{"formula": "CaMgZr2N4", "sg": "R-3m", "xc": "PBEsol, of the electrons alone, at long wavelengths", "n": 3.106, "refractive index anisotropy (Δn)": 0.395}